r2SCAN run on tetragonal Zr2FeIr (P4/mmm) finished: DOS at EF = 0.53 per eV per atom